Calculated properties

Task: estimate the MS-PBEl result for ZrNbSn2Sb2 (P4mm).
Answer: density of electronic states g(E) within roughly 0.2 eV on either side of the Fermi level 0.312 states/eV per atom

Task: estimate the HSEsol result for CsBaCO3F (P-6m2).
Answer: theoretical E_g 5.81 eV

Task: estimate the SevenNet-0 (machine-learned potential) result for YbNi4Cd (F-43m) (-2% biaxial strain in the (111) plane) (remark: without LO-TO splitting).
Answer: ω_max(Γ) 287 cm⁻¹

Task: estimate the optB86b-vdW result for CsLiI2 (P4/nmm).
Answer: formation energy per atom -1.69 eV/atom

Q: What does GW (G₀W₀@HSE06) give for H4GeNCl3 (R3) (at 2 GPa)?
A: The theoretical E_g is 2.59 eV.

Q: What does GGA-PBEsol give for Nb3Pd2 (I4/mmm) (-1.5% biaxial strain in the (001) plane)?
A: The lowest q = 0 optical phonon frequency ν_opt (minus sign if imaginary) is 84.74 cm⁻¹.

Q: What does r2SCAN meta-GGA give for Pd4InGaAl4 (C2/m) (-3% uniaxial strain along [001])?
A: The density of electronic states g(E) within roughly 0.2 eV on either side of the Fermi level is 0.236 states/eV per atom, the total energy per atom referenced to zero strain is 7.390 meV per atom and the stress along the uniaxial loading direction (positive for tension) is -4.836 GPa.

Q: What does optB88-vdW give for Sr2GaAl (R3m)?
A: The second-order elastic constant C33 is 40.80 GPa, the second-order elastic constant C44 is 7.39 GPa, the ν_H is 0.252, the longitudinal acoustic velocity (polycrystalline average) is 3.798 km s⁻¹, the isotropic aggregate V_S is 2.188 km s⁻¹ and the θ_D from the mean sound velocity is 220.8 K.

Task: estimate the HSE06 hybrid DFT result for SrGe2Br3Cl3 (Cm).
Answer: directionally averaged hole effective mass (harmonic mean) 1.208 m₀

Q: What does DFT-LDA give for FrYSe2 (R-3m)?
A: The theoretical smallest valence-to-conduction band gap at the same k-point is 1.865 eV.

Task: estimate the GGA-PBEsol result for ScGaAlN3 (P3m1) (+1% uniaxial strain along [1-100]).
Answer: theoretical smallest valence-to-conduction band gap at the same k-point 1.919 eV

Q: What does r2SCAN meta-GGA give for CaPbZr2O6 (Imm2) (remark: doubtful: two programs disagree under PBEsol)?
A: The formation energy per atom is -3.13 eV/atom.

Q: What does PET-OMat-S (machine-learned potential) give for Y3PdAg2 (P4/mmm)?
A: The VRH shear modulus G is 20.13 GPa, the Hill-averaged Young's modulus is 55.02 GPa, the second-order elastic constant C11 is 82.86 GPa, the second-order elastic constant C12 is 57.99 GPa, the second-order elastic constant C13 is 62.82 GPa and the second-order elastic constant C33 is 87.04 GPa.

Task: estimate the PET-MAD-S 1.6+D3(BJ) (machine-learned potential) result for Fr3OI (P63/mmc).
Answer: VRH shear modulus G 4.36 GPa, Hill-averaged Young's modulus 11.47 GPa, second-order elastic constant C11 17.89 GPa, second-order elastic constant C12 7.83 GPa, second-order elastic constant C13 1.95 GPa and second-order elastic constant C33 35.76 GPa

Q: What does PBEsol+SOC give for CoCu5 (Cmmm)?
A: The magnetization M is 0.20 Bohr magnetons per atom.

Task: estimate the vdW-DF3-opt2 result for AgSc2AsSe2 (I-4m2) (+3% uniaxial strain along [100], other dimensions held).
Answer: theoretical E_g 1.02 eV

Q: What does r2SCAN meta-GGA give for 2H-GaCuO2 (P63/mmc)?
A: The formation energy per atom is -1.54 eV/atom.

Task: estimate the HSE06 hybrid DFT result for Al2BiSbTe4 (P2/m) (on the lattice of Al2BiAsTe4).
Answer: theoretical E_g 0.00 eV

Q: What does GGA-PBEsol give for Ga3AlP4 (P-4m2) (+0.75% biaxial strain in the (001) plane)?
A: The theoretical E_g is 1.36 eV.

Task: estimate the r2SCAN0 result for Ba3OSe2 (P-3m1).
Answer: theoretical E_g 3.61 eV

Q: What does GGA-PBEsol give for Sr2AlSbO6 (I4/m)?
A: The mass per unit volume is 5.957 g/cm³, the mean nearest-neighbour (NN) spacing is 2.061 Å, the lattice parameter a is 5.473 Å, the c-axis lattice parameter is 7.817 Å and the average Sb-site bond length (6 nearest neighbors) is 1.981 Å.

Task: estimate the r2SCAN meta-GGA result for TaNbPt2Pd8 (C2/m) (+1.5% uniaxial strain along [100]) (remark: without LO-TO splitting).
Answer: ω_max(Γ) 211 cm⁻¹

Q: What does DFT-LDA give for AgIBr6 (Fm-3m)?
A: The density of electronic states g(E) within roughly 0.2 eV on either side of the Fermi level is 0.650 states/eV per atom, the VRH shear modulus G is 11.10 GPa, the Hill-averaged Young's modulus is 29.68 GPa, the second-order elastic constant C11 is 74.06 GPa, the second-order elastic constant C12 is 8.57 GPa and the second-order elastic constant C44 is 4.26 GPa.

Task: estimate the MACE-MPA-0 (machine-learned potential) result for ZrNi2Al (P63/mmc) (remark: without LO-TO splitting).
Answer: ω_max(Γ) 331 cm⁻¹